## orthorhombic aluminum gallium phosphide (AlGa₂P₃) (space group Cmc2₁)
HSE06@PBE results
calculated band gap: 2.36 eV

## Ta (space group Im-3m), (110) surface, 9.3 Å film
PBE results
work function: 4.76 eV
experimental value: work function = 4.75 eV (single crystal, (110) face, thermionic emission)

## monoclinic PtPdTe₂Se₂ (space group Pm), sheet, 2-layer-thick film
optB88-vdW results
density of states within about 0.2 eV of the Fermi level: 0.320 states/eV per atom

## tetragonal Al₃PAs₂(100) surface (space group I4̄m2), 9.9 Å thick layer
PET-OMat-S (machine-learned potential) results
surface energy: 0.76 J/m²

## rhombohedral magnesium tin nitride (MgSnN₂) (space group R3m), (112̄0) surface plane, 5.1 Å thick layer
PET-OMAD-S (machine-learned potential) results
surface energy: 1.48 J/m²

## orthorhombic Nb-W compound NbW(100) surface (space group Cmme), 9.7 Å thick layer
PBE results
work function: 3.87 eV

## L10 NiFe (space group P4/mmm)
MACE-MPA-0 (machine-learned potential) results
formation energy: -0.05 eV per atom

## cubic yttrium antimonide (YSb) (space group F4̄3m), lanthanum-on-yttrium substitution (LaY), 1 out of 16
r²SCAN+rVV10 results
remark: doubtful: it includes the strain energy of another functional's geometry
substitution energy: -0.17 eV

## trigonal gallium aluminum arsenide (Ga₂AlAs₃) (space group P3m1)
PBE results
calculated widest gap near the Fermi level: 0.526 eV
calculated gap between filled and empty levels: 0.526 eV

## 4H-SiC(101̄0) surface (space group P6₃mc), 10.7 Å layer with hydrogen surface passivation
r²SCAN results
electron affinity: 2.23 eV

## monoclinic gallium aluminum oxide (GaAlO₃) (space group Cm)
PBEsol results
formation energy: -2.53 eV per atom

## monoclinic ordered Sn₀.₂Si₀.₃Ge₀.₅ (space group Cm)
rSCAN results
hole mass (harmonic mean over directions): 0.064 m_e

## hexagonal Cr-Fe-Ir compound Cr₃Fe₃Ir₂ (space group P6̄m2)
LDA results
density of states within about 0.4 eV of the Fermi level: 1.026 states/eV per atom

## VGeSi (space group F222), (110) surface, 4.1 Å film
r²SCAN results
density of states within about 0.2 eV of the Fermi level: 0.601 states/eV per atom

## rhombohedral InAlPAs(112̄0) surface (space group R3m), 6.1 Å thick layer
WC results
ionization energy: 5.27 eV

## SnGeSe2 (space group Pmc21), sheet, 2 layers
rev-vdW-DF2 results
remark: doubtful
electron affinity: 4.16 eV